Calculated properties

Within DFT-r2SCAN, CaY2HfO6 in R3 is found to have an electron polaron coupling constant α of 2.00, a polaron binding energy for electrons of 155 meV, a conduction-band polaron mass of 0.87 m_e and an average energy of the polar longitudinal-optic modes of 75 meV.

Ca2GaGeP in P21/m was studied in r2SCAN + SOC (remark: The undoped crystal's own electrons and holes change the coefficient by 10 μV/K or more up to 10¹⁹ per cm³ at 300 K, up to 10¹⁹ at 600 K and up to 10²⁰ at 900 K, and the second set's often at heavier doping and lower temperature too. Those values hang on the gap, and on giving electrons and holes the same relaxation time. r2SCAN usually makes a gap too narrow. HSE06 gives these bands a gap of 0.34 eV), where its smallest eigenvalue of the σ/τ tensor at zero doping and 300 K equals 0.19 ×10¹⁸ per Ω m s, its smallest eigenvalue of the σ/τ tensor at zero doping and 600 K equals 0.97 ×10¹⁸ per Ω m s and its smallest eigenvalue of the σ/τ tensor at zero doping and 900 K equals 2.0 ×10¹⁸ per Ω m s.

CaZnGeO4 in Cmcm (for T = 300 K) was studied in DFT-r2SCAN, where its median mean free path (MFP) of heat-conducting phonons equals 37 nm, its median group velocity of heat-carrying phonons equals 3.3 km/s and its τ_median of heat-conducting phonons equals 9.8 ps.

Within DFT-r2SCAN, Dy3S2Cl5 in Pnma (at 300 K) is found to have a lattice thermal conductivity κL of an individual 100 nm crystallite along the a axis of 1.1 W/(m K), a κL ∥ b (within one 100 nm grain) of 0.62 W/(m K) and a phonon thermal conductivity in the c direction inside one 100 nm grain of 0.80 W/(m K).

Within r2SCAN+U, double perovskite Y2NiMnO6 (for T = 300 K) is found to have a lattice thermal conductivity κL of an individual 100 nm crystallite along the a axis of 4.7 W/(m K), a κL ∥ b (within one 100 nm grain) of 4.6 W/(m K) and a phonon thermal conductivity in the c direction inside one 100 nm grain of 4.9 W/(m K).

monoclinic Lu2O3 in C2/m (at 600 K) was studied in DFT-r2SCAN, where its cubic-to-harmonic force ratio in percent at classical thermal displacements equals 21, its 4ph percentage of the scattering rate of heat-carrying modes equals 17 and its Wigner coherence term as a percentage of total κL equals 24.

Within DFT-r2SCAN, NaLi2AsO4 in Pmn2_1 (for T = 600 K) is found to have a median mean free path (MFP) of heat-conducting phonons of 11 nm, a median group velocity of heat-carrying phonons of 3.3 km/s and a τ_median of heat-conducting phonons of 3.6 ps.

Within HSE06 + SOC, mobile holes (h⁺) in Si(CN2)2 in Pn-3m is found to have a maximum S²σ/τ at room temperature of 42 ×10¹⁰ W/(m K² s), a maximum S²σ/τ at 600 K of 70 ×10¹⁰ W/(m K² s) and a maximum S²σ/τ at 900 K of 88 ×10¹⁰ W/(m K² s).